Computed values

CeIr2Si2 (I4/mmm); r2SCAN; optical absorption per unit volume of a small spherical particle in water between 400 and 700 nm 15 μm²/μm³; optical absorption per unit volume of a small spherical particle in water between 700 and 1350 nm 4.5 μm²/μm³
Ti<sub>4</sub>Nb<sub>3</sub>Sn (No. 123); r2SCAN; optical absorption per unit volume of a small spherical particle in water between 400 and 700 nm 14 μm²/μm³; optical absorption per unit volume of a small spherical particle in water between 700 and 1350 nm 3.9 μm²/μm³
Ca2PtCu (P21/m); r2SCAN; optical absorption per unit volume of a small spherical particle in water between 400 and 700 nm 24 μm²/μm³; optical absorption per unit volume of a small spherical particle in water between 700 and 1350 nm 8.3 μm²/μm³
Ca2PdCu3Ga4 (P-4m2); r2SCAN; optical absorption per unit volume of a small spherical particle in water between 400 and 700 nm 28 μm²/μm³; optical absorption per unit volume of a small spherical particle in water between 700 and 1350 nm 3.4 μm²/μm³
Ti<sub>2</sub>Sn<sub>3</sub> (No. 64); r2SCAN; optical absorption per unit volume of a small spherical particle in water between 400 and 700 nm 12 μm²/μm³; optical absorption per unit volume of a small spherical particle in water between 700 and 1350 nm 4.1 μm²/μm³
Sr<sub>2</sub>Zn<sub>2</sub>Ga<sub>3</sub> (No. 12); r2SCAN; optical absorption per unit volume of a small spherical particle in water between 400 and 700 nm 18 μm²/μm³; optical absorption per unit volume of a small spherical particle in water between 700 and 1350 nm 6.2 μm²/μm³
Mg<sub>2</sub>AgGa<sub>2</sub>Al<sub>2</sub> (No. 12); r2SCAN; optical absorption per unit volume of a small spherical particle in water between 400 and 700 nm 9.1 μm²/μm³; optical absorption per unit volume of a small spherical particle in water between 700 and 1350 nm 3.4 μm²/μm³
BaLa2Te3 (P-3m1); r2SCAN+rVV10; optical absorption per unit volume of a small spherical particle in water between 400 and 700 nm 11 μm²/μm³; optical absorption per unit volume of a small spherical particle in water between 700 and 1350 nm 23 μm²/μm³